Relaxed structures from a DFT study of F on O's site in Al2O3 (C2/m)

They can include metastable forms and reference structures, such as a clean host or a free molecule. Learned potentials proposed many of the starting structures, and made any amorphous part.

The perfect supercell (76 Al and 114 O atoms), relaxed in DD-r2SCAN:
190
Lattice="1.3533 11.64 -5.4554 -10.4556 5.82 -5.4297 3.1978 7.275 10.8979" pbc="T T T"
Al -8.439 14.55 -9.274
Al -8.439 17.46 -9.274
O -8.053 11.64 -7.566
O -8.053 14.55 -7.566
O -8.053 17.46 -7.566
Al -5.214 13.095 -7.053
Al -5.214 16.005 -7.053
O -4.285 11.64 -6.763
O -4.285 14.55 -6.763
Al -8.346 10.185 -6.429
Al -8.346 13.095 -6.429
Al -2.442 14.55 -6.442
Al -8.346 16.005 -6.429
O -6.512 10.185 -5.812
O -0.607 11.64 -5.825
O -6.512 13.095 -5.812
O -6.512 16.005 -5.812
O -6.512 18.915 -5.812
O -8.495 8.73 -5.06
O -2.59 10.185 -5.073
O -8.495 11.64 -5.06
O -2.59 13.095 -5.073
O -8.495 14.55 -5.06
O -2.59 16.005 -5.073
Al -0.756 10.185 -4.456
Al -0.756 13.095 -4.456
Al -6.66 5.82 -4.443
Al -6.66 8.73 -4.443
Al -6.66 11.64 -4.443
Al -6.66 14.55 -4.443
Al -6.66 17.46 -4.443
Al -6.66 20.37 -4.443
O -4.817 8.73 -4.122
O 1.088 10.185 -4.135
O -4.817 11.64 -4.122
O 1.088 13.095 -4.135
O -4.817 14.55 -4.122
O -4.817 17.46 -4.122
Al -3.888 7.275 -3.832
Al -3.888 10.185 -3.832
Al -3.888 13.095 -3.832
Al -3.888 16.005 -3.832
O -6.954 4.365 -3.306
O -6.954 7.275 -3.306
O -1.05 8.73 -3.319
O -6.954 10.185 -3.306
O -1.05 11.64 -3.319
O -6.954 13.095 -3.306
O -1.05 14.55 -3.319
O -6.954 16.005 -3.306
O -6.954 18.915 -3.306
O -6.954 21.825 -3.306
O -3.501 4.365 -2.123
O -3.501 7.275 -2.123
O -3.501 10.185 -2.123
O -3.501 13.095 -2.123
O -3.501 16.005 -2.123
O -3.501 18.915 -2.123
Al -0.663 5.82 -1.611
Al -6.567 7.275 -1.598
Al -0.663 8.73 -1.611
Al -6.567 10.185 -1.598
Al -0.663 11.64 -1.611
Al -6.567 13.095 -1.598
Al -0.663 14.55 -1.611
Al -6.567 16.005 -1.598
Al -0.663 17.46 -1.611
Al -6.567 18.915 -1.598
Al -6.567 21.825 -1.598
O 0.266 4.365 -1.321
O -5.639 5.82 -1.308
O 0.266 7.275 -1.321
O -5.639 8.73 -1.308
O 0.266 10.185 -1.321
O -5.639 11.64 -1.308
O 0.266 13.095 -1.321
O -5.639 14.55 -1.308
O 0.266 16.005 -1.321
O -5.639 17.46 -1.308
O -5.639 20.37 -1.308
Al -3.795 5.82 -0.987
Al -3.795 8.73 -0.987
Al -3.795 11.64 -0.987
Al 2.109 13.095 -0.999
Al -3.795 14.55 -0.987
Al -3.795 17.46 -0.987
Al -3.795 20.37 -0.987
O -1.961 2.91 -0.369
O -1.961 5.82 -0.369
O -1.961 8.73 -0.369
O -7.865 10.185 -0.356
O -1.961 11.64 -0.369
O -7.865 13.095 -0.356
O -1.961 14.55 -0.369
O -1.961 17.46 -0.369
O -3.944 7.275 0.382
O -3.944 10.185 0.382
O 1.961 11.64 0.369
O -3.944 13.095 0.382
O 1.961 14.55 0.369
O -3.944 16.005 0.382
O -3.944 18.915 0.382
O -3.944 21.825 0.382
Al -2.109 4.365 0.999
Al -2.109 7.275 0.999
Al -2.109 10.185 0.999
Al -8.014 11.64 1.012
Al -2.109 13.095 0.999
Al -2.109 16.005 0.999
Al -2.109 18.915 0.999
O -0.266 4.365 1.321
O -0.266 7.275 1.321
O -6.17 8.73 1.334
O -0.266 10.185 1.321
O -6.17 11.64 1.334
O -0.266 13.095 1.321
O -6.17 14.55 1.334
O -0.266 16.005 1.321
O -6.17 17.46 1.334
O -0.266 18.915 1.321
O -6.17 20.37 1.334
Al 0.663 2.91 1.611
Al 0.663 5.82 1.611
Al -5.241 7.275 1.623
Al 0.663 8.73 1.611
Al -5.241 10.185 1.623
Al 0.663 11.64 1.611
Al -5.241 13.095 1.623
Al 0.663 14.55 1.611
Al -5.241 16.005 1.623
Al 0.663 17.46 1.611
Al -5.241 18.915 1.623
O -2.403 5.82 2.136
O -2.403 8.73 2.136
O -2.403 11.64 2.136
O -2.403 14.55 2.136
O -2.403 17.46 2.136
O -2.403 20.37 2.136
O 1.05 2.91 3.319
O 1.05 5.82 3.319
O 1.05 8.73 3.319
O -4.855 10.185 3.332
O 1.05 11.64 3.319
O -4.855 13.095 3.332
O 1.05 14.55 3.319
O -4.855 16.005 3.332
O 1.05 17.46 3.319
O 1.05 20.37 3.319
Al -2.016 8.73 3.845
Al -2.016 11.64 3.845
Al -2.016 14.55 3.845
Al -2.016 17.46 3.845
O -1.088 7.275 4.135
O -1.088 10.185 4.135
O -6.992 11.64 4.147
O -1.088 13.095 4.135
O -6.992 14.55 4.147
O -1.088 16.005 4.135
Al 0.756 4.365 4.456
Al 0.756 7.275 4.456
Al 0.756 10.185 4.456
Al -5.149 11.64 4.469
Al 0.756 13.095 4.456
Al -5.149 14.55 4.469
Al 0.756 16.005 4.456
Al 0.756 18.915 4.456
O -3.314 8.73 5.086
O 2.59 10.185 5.073
O -3.314 11.64 5.086
O 2.59 13.095 5.073
O -3.314 14.55 5.086
O 2.59 16.005 5.073
O 0.607 5.82 5.825
O 0.607 8.73 5.825
O 0.607 11.64 5.825
O -5.297 13.095 5.838
O 0.607 14.55 5.825
Al 2.442 8.73 6.442
Al 2.442 11.64 6.442
Al 2.442 14.55 6.442
Al -3.463 10.185 6.455
O -1.619 10.185 6.776
O -1.619 13.095 6.776
Al -0.69 8.73 7.066
Al -0.69 11.64 7.066
O 2.148 7.275 7.579
O 2.148 10.185 7.579
O 2.148 13.095 7.579
Al 2.535 7.275 9.287
Al 2.535 10.185 9.287

The perfect supercell (76 Al and 114 O atoms), relaxed in HISS:
190
Lattice="1.3533 11.64 -5.4554 -10.4556 5.82 -5.4297 3.1978 7.275 10.8979" pbc="T T T"
Al -8.438 14.55 -9.275
Al -8.438 17.46 -9.275
O -8.048 11.64 -7.567
O -8.048 14.55 -7.567
O -8.048 17.46 -7.567
Al -5.215 13.095 -7.053
Al -5.215 16.005 -7.053
O -4.284 11.64 -6.764
O -4.284 14.55 -6.764
Al -8.345 10.185 -6.43
Al -8.345 13.095 -6.43
Al -2.441 14.55 -6.443
Al -8.345 16.005 -6.43
O -6.511 10.185 -5.811
O -0.607 11.64 -5.823
O -6.511 13.095 -5.811
O -6.511 16.005 -5.811
O -6.511 18.915 -5.811
O -8.496 8.73 -5.062
O -2.591 10.185 -5.075
O -8.496 11.64 -5.062
O -2.591 13.095 -5.075
O -8.496 14.55 -5.062
O -2.591 16.005 -5.075
Al -0.757 10.185 -4.455
Al -0.757 13.095 -4.455
Al -6.661 5.82 -4.443
Al -6.661 8.73 -4.443
Al -6.661 11.64 -4.443
Al -6.661 14.55 -4.443
Al -6.661 17.46 -4.443
Al -6.661 20.37 -4.443
O -4.818 8.73 -4.121
O 1.087 10.185 -4.134
O -4.818 11.64 -4.121
O 1.087 13.095 -4.134
O -4.818 14.55 -4.121
O -4.818 17.46 -4.121
Al -3.887 7.275 -3.832
Al -3.887 10.185 -3.832
Al -3.887 13.095 -3.832
Al -3.887 16.005 -3.832
O -6.958 4.365 -3.306
O -6.958 7.275 -3.306
O -1.054 8.73 -3.319
O -6.958 10.185 -3.306
O -1.054 11.64 -3.319
O -6.958 13.095 -3.306
O -1.054 14.55 -3.319
O -6.958 16.005 -3.306
O -6.958 18.915 -3.306
O -6.958 21.825 -3.306
O -3.497 4.365 -2.124
O -3.497 7.275 -2.124
O -3.497 10.185 -2.124
O -3.497 13.095 -2.124
O -3.497 16.005 -2.124
O -3.497 18.915 -2.124
Al -0.664 5.82 -1.61
Al -6.568 7.275 -1.597
Al -0.664 8.73 -1.61
Al -6.568 10.185 -1.597
Al -0.664 11.64 -1.61
Al -6.568 13.095 -1.597
Al -0.664 14.55 -1.61
Al -6.568 16.005 -1.597
Al -0.664 17.46 -1.61
Al -6.568 18.915 -1.597
Al -6.568 21.825 -1.597
O 0.267 4.365 -1.321
O -5.638 5.82 -1.309
O 0.267 7.275 -1.321
O -5.638 8.73 -1.309
O 0.267 10.185 -1.321
O -5.638 11.64 -1.309
O 0.267 13.095 -1.321
O -5.638 14.55 -1.309
O 0.267 16.005 -1.321
O -5.638 17.46 -1.309
O -5.638 20.37 -1.309
Al -3.794 5.82 -0.987
Al -3.794 8.73 -0.987
Al -3.794 11.64 -0.987
Al 2.11 13.095 -1
Al -3.794 14.55 -0.987
Al -3.794 17.46 -0.987
Al -3.794 20.37 -0.987
O -1.96 2.91 -0.368
O -1.96 5.82 -0.368
O -1.96 8.73 -0.368
O -7.865 10.185 -0.355
O -1.96 11.64 -0.368
O -7.865 13.095 -0.355
O -1.96 14.55 -0.368
O -1.96 17.46 -0.368
O -3.944 7.275 0.381
O -3.944 10.185 0.381
O 1.96 11.64 0.368
O -3.944 13.095 0.381
O 1.96 14.55 0.368
O -3.944 16.005 0.381
O -3.944 18.915 0.381
O -3.944 21.825 0.381
Al -2.11 4.365 1
Al -2.11 7.275 1
Al -2.11 10.185 1
Al -8.015 11.64 1.013
Al -2.11 13.095 1
Al -2.11 16.005 1
Al -2.11 18.915 1
O -0.267 4.365 1.321
O -0.267 7.275 1.321
O -6.171 8.73 1.334
O -0.267 10.185 1.321
O -6.171 11.64 1.334
O -0.267 13.095 1.321
O -6.171 14.55 1.334
O -0.267 16.005 1.321
O -6.171 17.46 1.334
O -0.267 18.915 1.321
O -6.171 20.37 1.334
Al 0.664 2.91 1.61
Al 0.664 5.82 1.61
Al -5.241 7.275 1.623
Al 0.664 8.73 1.61
Al -5.241 10.185 1.623
Al 0.664 11.64 1.61
Al -5.241 13.095 1.623
Al 0.664 14.55 1.61
Al -5.241 16.005 1.623
Al 0.664 17.46 1.61
Al -5.241 18.915 1.623
O -2.407 5.82 2.137
O -2.407 8.73 2.137
O -2.407 11.64 2.137
O -2.407 14.55 2.137
O -2.407 17.46 2.137
O -2.407 20.37 2.137
O 1.054 2.91 3.319
O 1.054 5.82 3.319
O 1.054 8.73 3.319
O -4.851 10.185 3.331
O 1.054 11.64 3.319
O -4.851 13.095 3.331
O 1.054 14.55 3.319
O -4.851 16.005 3.331
O 1.054 17.46 3.319
O 1.054 20.37 3.319
Al -2.017 8.73 3.845
Al -2.017 11.64 3.845
Al -2.017 14.55 3.845
Al -2.017 17.46 3.845
O -1.087 7.275 4.134
O -1.087 10.185 4.134
O -6.991 11.64 4.147
O -1.087 13.095 4.134
O -6.991 14.55 4.147
O -1.087 16.005 4.134
Al 0.757 4.365 4.455
Al 0.757 7.275 4.455
Al 0.757 10.185 4.455
Al -5.148 11.64 4.468
Al 0.757 13.095 4.455
Al -5.148 14.55 4.468
Al 0.757 16.005 4.455
Al 0.757 18.915 4.455
O -3.313 8.73 5.087
O 2.591 10.185 5.075
O -3.313 11.64 5.087
O 2.591 13.095 5.075
O -3.313 14.55 5.087
O 2.591 16.005 5.075
O 0.607 5.82 5.823
O 0.607 8.73 5.823
O 0.607 11.64 5.823
O -5.298 13.095 5.836
O 0.607 14.55 5.823
Al 2.441 8.73 6.443
Al 2.441 11.64 6.443
Al 2.441 14.55 6.443
Al -3.463 10.185 6.455
O -1.62 10.185 6.777
O -1.62 13.095 6.777
Al -0.689 8.73 7.066
Al -0.689 11.64 7.066
O 2.144 7.275 7.579
O 2.144 10.185 7.579
O 2.144 13.095 7.579
Al 2.534 7.275 9.288
Al 2.534 10.185 9.288

The perfect supercell (76 Al and 114 O atoms), relaxed in r2SCAN:
190
Lattice="1.3533 11.64 -5.4554 -10.4556 5.82 -5.4297 3.1978 7.275 10.8979" pbc="T T T"
Al -8.435 14.55 -9.274
Al -8.435 17.46 -9.274
O -8.03 11.64 -7.568
O -8.03 14.55 -7.568
O -8.03 17.46 -7.568
Al -5.219 13.095 -7.053
Al -5.219 16.005 -7.053
O -4.28 11.64 -6.767
O -4.28 14.55 -6.767
Al -8.342 10.185 -6.431
Al -8.342 13.095 -6.431
Al -2.438 14.55 -6.444
Al -8.342 16.005 -6.431
O -6.509 10.185 -5.804
O -0.604 11.64 -5.817
O -6.509 13.095 -5.804
O -6.509 16.005 -5.804
O -6.509 18.915 -5.804
O -8.498 8.73 -5.069
O -2.593 10.185 -5.081
O -8.498 11.64 -5.069
O -2.593 13.095 -5.081
O -8.498 14.55 -5.069
O -2.593 16.005 -5.081
Al -0.76 10.185 -4.454
Al -0.76 13.095 -4.454
Al -6.665 5.82 -4.441
Al -6.665 8.73 -4.441
Al -6.665 11.64 -4.441
Al -6.665 14.55 -4.441
Al -6.665 17.46 -4.441
Al -6.665 20.37 -4.441
O -4.822 8.73 -4.118
O 1.082 10.185 -4.131
O -4.822 11.64 -4.118
O 1.082 13.095 -4.131
O -4.822 14.55 -4.118
O -4.822 17.46 -4.118
Al -3.884 7.275 -3.832
Al -3.884 10.185 -3.832
Al -3.884 13.095 -3.832
Al -3.884 16.005 -3.832
O -6.977 4.365 -3.305
O -6.977 7.275 -3.305
O -1.073 8.73 -3.318
O -6.977 10.185 -3.305
O -1.073 11.64 -3.318
O -6.977 13.095 -3.305
O -1.073 14.55 -3.318
O -6.977 16.005 -3.305
O -6.977 18.915 -3.305
O -6.977 21.825 -3.305
O -3.478 4.365 -2.125
O -3.478 7.275 -2.125
O -3.478 10.185 -2.125
O -3.478 13.095 -2.125
O -3.478 16.005 -2.125
O -3.478 18.915 -2.125
Al -0.667 5.82 -1.611
Al -6.572 7.275 -1.598
Al -0.667 8.73 -1.611
Al -6.572 10.185 -1.598
Al -0.667 11.64 -1.611
Al -6.572 13.095 -1.598
Al -0.667 14.55 -1.611
Al -6.572 16.005 -1.598
Al -0.667 17.46 -1.611
Al -6.572 18.915 -1.598
Al -6.572 21.825 -1.598
O 0.271 4.365 -1.324
O -5.633 5.82 -1.312
O 0.271 7.275 -1.324
O -5.633 8.73 -1.312
O 0.271 10.185 -1.324
O -5.633 11.64 -1.312
O 0.271 13.095 -1.324
O -5.633 14.55 -1.312
O 0.271 16.005 -1.324
O -5.633 17.46 -1.312
O -5.633 20.37 -1.312
Al -3.791 5.82 -0.989
Al -3.791 8.73 -0.989
Al -3.791 11.64 -0.989
Al 2.113 13.095 -1.001
Al -3.791 14.55 -0.989
Al -3.791 17.46 -0.989
Al -3.791 20.37 -0.989
O -1.958 2.91 -0.361
O -1.958 5.82 -0.361
O -1.958 8.73 -0.361
O -1.958 11.64 -0.361
O -1.958 14.55 -0.361
O -1.958 17.46 -0.361
O -7.862 10.185 -0.348
O -7.862 13.095 -0.348
O -3.947 7.275 0.374
O -3.947 10.185 0.374
O 1.958 11.64 0.361
O -3.947 13.095 0.374
O 1.958 14.55 0.361
O -3.947 16.005 0.374
O -3.947 18.915 0.374
O -3.947 21.825 0.374
Al -2.113 4.365 1.001
Al -2.113 7.275 1.001
Al -2.113 10.185 1.001
Al -8.018 11.64 1.014
Al -2.113 13.095 1.001
Al -2.113 16.005 1.001
Al -2.113 18.915 1.001
O -0.271 4.365 1.324
O -0.271 7.275 1.324
O -6.176 8.73 1.337
O -0.271 10.185 1.324
O -6.176 11.64 1.337
O -0.271 13.095 1.324
O -6.176 14.55 1.337
O -0.271 16.005 1.324
O -6.176 17.46 1.337
O -0.271 18.915 1.324
O -6.176 20.37 1.337
Al 0.667 2.91 1.611
Al 0.667 5.82 1.611
Al -5.237 7.275 1.624
Al 0.667 8.73 1.611
Al -5.237 10.185 1.624
Al 0.667 11.64 1.611
Al -5.237 13.095 1.624
Al 0.667 14.55 1.611
Al -5.237 16.005 1.624
Al 0.667 17.46 1.611
Al -5.237 18.915 1.624
O -2.426 5.82 2.138
O -2.426 8.73 2.138
O -2.426 11.64 2.138
O -2.426 14.55 2.138
O -2.426 17.46 2.138
O -2.426 20.37 2.138
O 1.073 2.91 3.318
O 1.073 5.82 3.318
O 1.073 8.73 3.318
O -4.832 10.185 3.33
O 1.073 11.64 3.318
O -4.832 13.095 3.33
O 1.073 14.55 3.318
O -4.832 16.005 3.33
O 1.073 17.46 3.318
O 1.073 20.37 3.318
Al -2.021 8.73 3.845
Al -2.021 11.64 3.845
Al -2.021 14.55 3.845
Al -2.021 17.46 3.845
O -1.082 7.275 4.131
O -1.082 10.185 4.131
O -6.987 11.64 4.144
O -1.082 13.095 4.131
O -6.987 14.55 4.144
O -1.082 16.005 4.131
Al 0.76 4.365 4.454
Al 0.76 7.275 4.454
Al 0.76 10.185 4.454
Al -5.144 11.64 4.467
Al 0.76 13.095 4.454
Al -5.144 14.55 4.467
Al 0.76 16.005 4.454
Al 0.76 18.915 4.454
O -3.311 8.73 5.094
O 2.593 10.185 5.081
O -3.311 11.64 5.094
O 2.593 13.095 5.081
O -3.311 14.55 5.094
O 2.593 16.005 5.081
O 0.604 5.82 5.817
O 0.604 8.73 5.816
O 0.604 11.64 5.816
O -5.3 13.095 5.829
O 0.604 14.55 5.816
Al 2.438 8.73 6.444
Al 2.438 11.64 6.444
Al 2.438 14.55 6.444
Al -3.467 10.185 6.457
O -1.625 10.185 6.78
O -1.625 13.095 6.78
Al -0.686 8.73 7.066
Al -0.686 11.64 7.066
O 2.125 7.275 7.58
O 2.125 10.185 7.58
O 2.125 13.095 7.58
Al 2.53 7.275 9.287
Al 2.53 10.185 9.287

A periodic cell (76 Al, 1 F and 113 O atoms, net moment 1 μB), relaxed in HSE06:
190
Lattice="1.3533 11.64 -5.4554 -10.4556 5.82 -5.4297 3.1978 7.275 10.8979" pbc="T T T"
Al -8.446 14.549 -9.272
Al -8.439 17.456 -9.275
O -8.055 11.641 -7.553
O -8.053 14.554 -7.562
O -8.047 17.472 -7.566
Al -5.227 15.999 -7.056
Al -5.222 13.085 -7.043
O -4.285 11.632 -6.752
O -4.289 14.546 -6.761
Al -2.456 14.529 -6.467
Al -8.345 10.183 -6.422
Al -8.348 13.099 -6.423
Al -8.35 16.014 -6.429
O -6.516 10.181 -5.792
O -0.609 11.635 -5.82
O -6.517 13.094 -5.801
O -6.52 16.003 -5.81
O -6.518 18.919 -5.81
O -8.502 8.727 -5.059
O -2.597 10.182 -5.083
O -8.502 11.64 -5.059
O -2.591 13.095 -5.085
O -8.509 14.542 -5.063
O -2.577 16 -5.074
Al -0.766 10.177 -4.463
Al -0.763 13.065 -4.454
Al -6.667 5.81 -4.444
Al -6.667 8.724 -4.436
Al -6.667 11.636 -4.435
Al -6.671 14.549 -4.441
Al -6.667 17.461 -4.446
Al -6.666 20.373 -4.447
O -4.823 8.726 -4.114
O 1.074 10.185 -4.13
O -4.823 11.641 -4.121
O 1.08 13.091 -4.138
O -4.822 14.549 -4.124
O -4.821 17.453 -4.134
Al -3.889 7.269 -3.828
Al -3.891 10.185 -3.839
Al -3.887 13.094 -3.835
Al -3.89 16 -3.831
O -6.977 4.359 -3.306
O -6.979 7.269 -3.303
O -1.076 8.726 -3.332
O -6.971 10.178 -3.302
O -1.075 11.634 -3.319
O -6.966 13.094 -3.306
O -1.054 14.549 -3.344
O -6.972 16.007 -3.313
O -6.968 18.914 -3.308
O -6.967 21.814 -3.298
O -3.49 4.36 -2.119
O -3.497 7.27 -2.114
O -3.487 10.193 -2.135
O -3.485 13.101 -2.128
O -3.465 16.018 -2.126
O -3.578 18.908 -2.106
Al -0.662 5.823 -1.622
Al -6.577 7.271 -1.598
Al -0.648 8.746 -1.641
Al -6.58 10.183 -1.593
Al -0.665 11.668 -1.614
Al -6.557 13.094 -1.602
Al -0.674 14.611 -1.621
Al -6.592 15.998 -1.6
Al -6.567 18.91 -1.597
Al -6.574 21.821 -1.593
Al -0.726 17.627 -1.503
O 0.22 16.105 -1.358
O 0.263 4.366 -1.314
O -5.642 5.814 -1.305
O 0.259 7.281 -1.313
O -5.638 8.725 -1.311
O 0.266 10.205 -1.332
O -5.635 11.635 -1.314
O 0.253 13.135 -1.332
O -5.633 14.554 -1.319
O -5.653 17.444 -1.299
O -5.65 20.371 -1.289
Al -3.805 5.813 -0.985
Al -3.804 8.748 -1.011
Al -3.797 11.646 -0.992
Al 2.097 13.11 -0.998
Al -3.792 14.557 -0.982
Al -3.813 17.457 -0.962
Al -3.804 20.365 -0.968
O -1.953 2.889 -0.398
O -1.952 5.819 -0.355
O -1.958 8.736 -0.416
O -1.959 11.646 -0.368
O -1.962 14.553 -0.362
O -7.863 10.175 -0.343
O -7.836 13.09 -0.34
O -2.003 17.424 -0.256
O -3.926 7.249 0.407
O -3.947 10.187 0.357
O 1.954 11.647 0.361
O -3.949 13.094 0.373
O 1.944 14.557 0.36
O -3.969 15.987 0.383
O -3.971 18.912 0.399
O -3.962 21.83 0.381
Al -2.074 4.26 0.881
Al -2.09 7.376 0.895
Al -2.105 10.228 0.986
Al -8.009 11.626 1.027
Al -2.113 13.106 0.999
Al -2.128 16.007 1.03
Al -2.143 18.909 1.036
O -0.275 4.364 1.316
O -0.297 7.258 1.347
O -6.171 8.731 1.323
O -0.261 10.185 1.304
O -6.167 11.633 1.34
O -0.272 13.09 1.322
O -6.178 14.543 1.344
O -0.274 16.001 1.332
O -6.187 17.458 1.349
O -0.285 18.9 1.338
O -6.19 20.37 1.35
Al 0.663 2.904 1.616
Al 0.674 5.812 1.623
Al -5.256 7.274 1.635
Al 0.659 8.727 1.623
Al -5.228 10.179 1.624
Al 0.666 11.637 1.614
Al -5.237 13.091 1.627
Al 0.658 14.546 1.615
Al -5.251 16.002 1.631
Al 0.67 17.453 1.609
Al -5.258 18.914 1.639
F -2.384 5.688 2.056
O -2.398 8.77 2.06
O -2.423 11.65 2.133
O -2.425 14.545 2.146
O -2.454 17.453 2.183
O -2.44 20.369 2.159
O 1.038 2.929 3.325
O 1.124 5.811 3.313
O 1.129 8.733 3.309
O -4.839 10.174 3.334
O 1.049 11.621 3.323
O -4.839 13.089 3.335
O 1.056 14.534 3.322
O -4.853 16.002 3.34
O 1.064 17.448 3.319
O 1.056 20.357 3.306
Al -2.086 8.587 3.803
Al -2.019 11.581 3.844
Al -2.02 14.522 3.852
Al -2.019 17.446 3.87
O -1.119 10.099 4.108
O -6.99 11.634 4.149
O -1.096 13.058 4.137
O -6.986 14.54 4.149
O -1.088 15.985 4.144
O -0.925 7.292 4.207
Al 0.755 18.903 4.446
Al 0.734 4.39 4.46
Al 0.84 7.277 4.457
Al 0.727 10.157 4.453
Al -5.145 11.631 4.47
Al 0.746 13.076 4.456
Al -5.144 14.541 4.472
Al 0.753 15.992 4.453
O -3.339 8.739 5.132
O 2.587 10.185 5.085
O -3.316 11.633 5.094
O 2.585 13.087 5.077
O -3.315 14.545 5.098
O 2.583 16.001 5.077
O 0.629 5.8 5.836
O 0.633 8.738 5.836
O 0.592 11.63 5.817
O -5.302 13.092 5.834
O 0.598 14.541 5.821
Al 2.431 11.632 6.429
Al 2.43 14.542 6.433
Al 2.441 8.732 6.45
Al -3.47 10.171 6.452
O -1.627 10.179 6.785
O -1.628 13.091 6.787
Al -0.694 8.717 7.044
Al -0.695 11.633 7.067
O 2.135 7.269 7.584
O 2.134 10.186 7.579
O 2.12 13.09 7.576
Al 2.534 7.267 9.288
Al 2.556 10.176 9.267

A periodic cell (76 Al, 1 F and 113 O atoms, charge -1), relaxed in HSE06:
190
Lattice="1.3533 11.64 -5.4554 -10.4556 5.82 -5.4297 3.1978 7.275 10.8979" pbc="T T T"
Al -8.415 14.554 -9.272
Al -8.43 17.471 -9.267
O -8.05 11.636 -7.552
O -8.037 14.556 -7.56
O -8.038 17.47 -7.558
Al -5.22 13.013 -7.072
Al -5.214 15.973 -7.062
O -4.297 14.5 -6.775
Al -8.383 10.188 -6.39
Al -8.345 13.096 -6.421
Al -2.456 14.523 -6.45
Al -8.34 16.011 -6.428
O -0.609 11.637 -5.813
O -6.517 13.098 -5.81
O -6.508 16.005 -5.812
O -6.511 18.921 -5.807
O -6.607 10.254 -5.733
O -2.538 10.182 -5.057
O -2.614 13.074 -5.088
O -8.5 14.56 -5.063
O -2.6 15.996 -5.089
O -8.531 8.728 -5.044
O -8.545 11.679 -5.047
Al -6.656 5.841 -4.454
Al -0.766 13.088 -4.469
Al -6.665 14.544 -4.453
Al -6.682 8.732 -4.445
Al -0.73 10.202 -4.425
Al -6.685 11.631 -4.439
Al -6.662 17.459 -4.447
Al -6.665 20.372 -4.442
O -4.827 8.724 -4.107
O 1.101 10.191 -4.116
O -4.828 11.633 -4.125
O 1.075 13.097 -4.121
O -4.828 14.55 -4.13
O -4.821 17.46 -4.137
Al -3.856 7.274 -3.86
Al -3.884 10.179 -3.858
Al -3.903 13.089 -3.84
Al -3.893 16.003 -3.844
O -6.964 4.373 -3.313
O -6.988 7.275 -3.289
O -1.023 8.728 -3.309
O -6.999 10.181 -3.282
O -1.054 11.651 -3.308
O -6.977 13.096 -3.307
O -1.072 14.549 -3.33
O -6.973 16.003 -3.313
O -6.957 18.911 -3.314
O -6.952 21.834 -3.306
O -3.474 18.92 -2.158
O -3.493 4.344 -2.127
O -3.482 7.267 -2.135
O -3.485 10.181 -2.141
O -3.491 13.088 -2.142
O -3.491 16.001 -2.144
Al -0.656 5.82 -1.583
Al -6.567 7.261 -1.597
Al -0.656 8.739 -1.6
Al -6.575 10.172 -1.592
Al -0.654 11.653 -1.606
Al -6.573 13.088 -1.601
Al -0.67 14.564 -1.62
Al -6.565 16 -1.605
Al -0.666 17.482 -1.624
Al -6.57 18.907 -1.603
Al -6.497 21.828 -1.617
O 0.248 4.36 -1.28
O -5.637 5.799 -1.313
O 0.267 7.283 -1.307
O -5.635 8.72 -1.305
O 0.275 10.196 -1.313
O -5.643 11.63 -1.318
O 0.272 13.111 -1.321
O -5.638 14.542 -1.324
O 0.262 16.021 -1.313
O -5.627 17.453 -1.336
O -5.62 20.357 -1.335
Al -3.795 5.812 -1.002
Al -3.791 8.727 -1.007
Al -3.8 11.637 -1.005
Al 2.11 13.104 -0.993
Al -3.789 14.546 -1
Al -3.784 17.464 -1.013
Al -3.79 20.371 -1.013
O -1.973 2.896 -0.373
O -1.968 5.818 -0.363
O -1.96 8.733 -0.368
O -1.956 11.635 -0.375
O -7.87 13.095 -0.353
O -1.967 14.543 -0.401
O -1.965 17.474 -0.412
O -7.87 10.191 -0.346
O -3.962 13.067 0.336
O -3.963 15.995 0.348
O -3.964 18.962 0.304
O -3.948 7.275 0.363
O -3.946 10.183 0.362
O 1.962 11.644 0.367
O 1.954 14.562 0.375
O -3.942 21.841 0.362
Al -2.116 18.964 0.929
Al -2.126 4.364 0.994
Al -2.125 7.283 0.997
Al -2.114 10.193 0.998
Al -8.017 11.646 1.012
Al -2.11 13.08 0.966
Al -2.164 16.015 1.043
O -0.29 4.372 1.342
O -0.288 7.292 1.333
O -6.174 8.738 1.323
O -0.267 10.192 1.322
O -6.172 11.647 1.328
O -0.258 13.096 1.314
O -6.168 14.543 1.325
O -6.145 17.458 1.325
O -0.273 18.912 1.306
O -0.302 15.999 1.376
O -6.132 20.36 1.351
Al 0.646 2.916 1.628
Al 0.638 5.832 1.627
Al -5.244 7.279 1.603
Al 0.664 8.738 1.613
Al -5.235 10.192 1.61
Al 0.67 11.646 1.619
Al -5.219 13.096 1.618
Al 0.666 14.547 1.633
Al -5.232 15.998 1.628
Al 0.644 17.456 1.622
Al -5.188 18.901 1.62
O -2.476 14.475 2.046
O -2.566 17.59 1.983
O -2.424 5.825 2.126
O -2.425 8.743 2.128
O -2.419 11.639 2.123
O -2.425 20.392 2.112
O 1.051 2.922 3.333
O 1.046 5.834 3.331
O 1.057 8.747 3.322
O -4.848 10.193 3.319
O 1.062 11.663 3.327
O -4.841 13.102 3.33
O 1.204 14.537 3.31
O 1.103 17.43 3.319
O 1.03 20.33 3.322
O -4.924 16.011 3.351
Al -2.282 17.302 3.713
Al -2.005 8.783 3.829
Al -2 11.753 3.831
Al -2.125 14.827 3.774
O -1.09 7.308 4.123
O -1.087 10.25 4.122
O -6.971 11.658 4.139
O -1.105 13.236 4.092
O -1.158 18.774 4.086
O -7.004 14.54 4.158
Al 0.748 4.375 4.468
Al 0.748 7.291 4.462
Al 0.753 10.21 4.459
Al -5.131 11.655 4.467
Al 0.738 13.126 4.473
Al -5.155 14.548 4.486
F -0.645 15.703 4.529
Al 1.027 15.987 4.456
Al 0.692 18.865 4.458
O -3.303 8.755 5.068
O 2.598 10.181 5.075
O -3.302 11.655 5.083
O 2.631 13.064 5.096
O -3.353 14.525 5.144
O 2.706 16.009 5.103
O 0.592 5.82 5.831
O 0.603 8.736 5.82
O 0.611 11.637 5.821
O -5.313 13.085 5.835
O 0.738 14.46 5.913
Al 2.446 8.73 6.439
Al -3.461 10.208 6.442
Al 2.465 11.637 6.436
Al 2.496 14.505 6.502
O -1.618 10.183 6.772
O -1.61 13.097 6.776
Al -0.695 8.723 7.064
Al -0.685 11.639 7.061
O 2.128 7.278 7.577
O 2.145 10.181 7.577
O 2.187 13.056 7.613
Al 2.519 7.274 9.289
Al 2.534 10.179 9.287
